First-principles data

A vacancy–Si defect pair (V_C–Si_C) in 4H-silicon carbide [P63mc] (in its lowest form at each charge) was studied in HSE06 hybrid DFT (remark: not checked against measurements), where its lowest of the three principal elastic dipole components, charge +1, Fermi level pinned to the VBM (positive = lattice dilation) equals 8.1 eV, its middle eigenvalue of the elastic dipole tensor, charge state +1, E_F at the valence band maximum (positive for lattice expansion) equals 19.0 eV and its highest principal component of the elastic dipole tensor, P_max (charge state +1, Fermi level at the valence band maximum, positive for expansion of the host) equals 29.2 eV.
C on O's site next to La on Hf's site in HfO2 [Pca21] (in its lowest form at each charge) was studied in HSE06 hybrid DFT (remark: the supercell may bias an open shell's anisotropy; not checked against measurements), where its P_min (q = 0), lowest principal value of the elastic dipole tensor P_ij (P > 0 for expansion) equals 16.0 eV, its intermediate principal elastic dipole component, charge 0 (sign convention: positive = expansive) equals 20.6 eV and its largest principal value of the elastic dipole tensor in charge state 0 (positive for lattice expansion) equals 33.6 eV.